Computed values

r2SCAN+rVV10 run on hydroxylated α-cristobalite SiO2(101) (single silanols, 4.9 OH/nm²), C atom (in C4H12NSi; bonded to 3 H and C; one of 2 alike) of the adsorbed product of the step O-H* + SiH2(NEt2)2 → O-SiH2(NEt2)* + HNEt2, coverage 0.61 per nm² (remark: the product may have lower forms) finished: length of the C–H bond = 1.09 Å, d_C-C = 1.52 Å, perpendicular height above the outermost heavy atom of the adsorbate-free substrate = 1.7 Å